Calculated properties

- LaNi2RuB2 (Cccm): r²SCAN density ρ 8.58 g/cm³, formation energy ΔE_cp relative to the most competing phases 54 meV atom⁻¹, cohesion energy 5.77 eV per atom, N(E_F) 0.23 per eV per atom
- B3 Be3 C3 N1 (#194): r²SCAN density ρ 2.29 g/cm³, formation energy ΔE_cp relative to the most competing phases 329 meV atom⁻¹, cohesion energy 5.87 eV per atom
- Bi1 F15 Zr3 (#160): r²SCAN density ρ 4.76 g/cm³, formation energy ΔE_cp relative to the most competing phases 21 meV atom⁻¹, cohesion energy 5.43 eV per atom
- PbOsO3 (P-1): r²SCAN density ρ 8.86 g/cm³, cohesion energy 4.97 eV per atom
- Cs4 O5 W1 (#5): r²SCAN density ρ 5.58 g/cm³, cohesion energy 4.56 eV per atom
- LaBe2N2 (I4/mcm): r²SCAN density ρ 5.17 g/cm³, formation energy ΔE_cp relative to the most competing phases 4 meV atom⁻¹, cohesion energy 5.45 eV per atom, N(E_F) 0.22 per eV per atom
- Ba2NiSi3 (P-62m): r²SCAN density ρ 4.73 g/cm³, formation energy ΔE_cp relative to the most competing phases 3 meV atom⁻¹, cohesion energy 4.34 eV per atom, N(E_F) 0.43 per eV per atom
- Fe1 Rb1 Se2 (#15): r2SCAN+rVV10 density ρ 4.28 g/cm³, formation energy ΔE_cp relative to the most competing phases -57 meV atom⁻¹, cohesion energy 3.72 eV per atom
- BrF3 (P212121): r2SCAN+D4 density ρ 3.60 g/cm³
- Cs1 Te3 Y1 Zn1 (#63): r2SCAN+rVV10 density ρ 5.21 g/cm³, formation energy ΔE_cp relative to the most competing phases -20 meV atom⁻¹, cohesion energy 3.70 eV per atom [observed: density 5.229 g/cm³ (orthorhombic, 153 K, X-ray density)]
- As2 Hg3 Mg2 O8 (#2): r2SCAN+rVV10 density ρ 7.15 g/cm³, formation energy ΔE_cp relative to the most competing phases -3 meV atom⁻¹, cohesion energy 3.94 eV per atom
- Al1 Be1 Re3 Si4 (#8): r²SCAN density ρ 10.30 g/cm³, cohesion energy 5.87 eV per atom
- H2 O2 Zn1 (#19): r2SCAN+rVV10 density ρ 3.21 g/cm³, formation energy ΔE_cp relative to the most competing phases 8 meV atom⁻¹, cohesion energy 3.71 eV per atom [observed: density 3.05 g/cm³ (orthorhombic, 298 K)]
- H2 Lu1 Na3 O8 Si2 (#15): r²SCAN density ρ 3.85 g/cm³, formation energy ΔE_cp relative to the most competing phases 26 meV atom⁻¹, cohesion energy 5.30 eV per atom
- orthorhombic BaCl₂ (#62): r2SCAN+rVV10 density ρ 3.99 g/cm³, formation energy ΔE_cp relative to the most competing phases -2892 meV atom⁻¹, cohesion energy 4.65 eV per atom [observed: density 3.9 g/cm³ (298 K), cohesive energy 1282 kJ/mol, or 4.429 eV per atom (298.15 K, enthalpy of atomisation at 298 K)]
- N2 Ra1 Th1 (#194): r²SCAN density ρ 9.86 g/cm³, formation energy ΔE_cp relative to the most competing phases -40 meV atom⁻¹, cohesion energy 5.53 eV per atom